- thermal ALD of TiSi2 on Si-terminated C54-TiSi2(111) from Ti(CH3CH(CH3)O)4, then SiH4, then H2, doses: 10 Pa for 2 s then 100 Pa for 10 s then 100 Pa for 10 s, with 5 s purges: a mean-field microkinetic model on optB88-vdW//rev-vdW-DF2 (worse than guessing on published processes) (remark: this model missed its lab check; the model has no sink for the precursor's carbon, so any that stays limits growth; saturation is unsure, as dense layers rebuild the surface; no growth of TiSi2, with solid SiC favoured; that may be false, as this functional puts deposition too far uphill) net Si growth per cycle at 200 °C 0.00 atoms/nm², net Ti growth per cycle at 200 °C 0.00 atoms/nm², net Si growth per cycle at 300 °C 0.00 atoms/nm², net Ti growth per cycle at 300 °C 0.00 atoms/nm², net Si growth per cycle at 400 °C 0.00 atoms/nm², net Ti growth per cycle at 400 °C 0.00 atoms/nm²
- thermal ALD of WSi2 on Si-terminated tetragonal WSi2(112) from WBr5, then SiH3CH3, doses: 10 Pa for 2 s then 100 Pa for 10 s, with 5 s purges: a mean-field microkinetic model on RPBE//rev-vdW-DF2 (worse than guessing on published processes) (remark: this model missed its lab check; growth from the precursor alone may be false; some by-products' volatility is assumed; saturation is unsure, as dense layers rebuild the surface; unlimited, CVD-like growth from an endless supply of gas, off the film's composition) net Si growth per cycle at 400 °C 0.0094 atoms/nm², net W growth per cycle at 400 °C 0.91 atoms/nm²
- thermal ALD of TaSi2 on Si-terminated TaSi2(10-12) from TaF5, then SiH4, then H2, doses: 10 Pa for 2 s then 100 Pa for 10 s then 100 Pa for 10 s, with 5 s purges: a mean-field microkinetic model on RPBE//rev-vdW-DF2 (worse than guessing on published processes) (remark: this model missed its lab check; some by-products' volatility is assumed; saturation is unsure, as dense layers rebuild the surface; no growth of TaSi2; that may be false, as this functional puts deposition too far uphill) net Si growth per cycle at 400 °C 0.00 atoms/nm², net Ta growth per cycle at 400 °C 0.00 atoms/nm²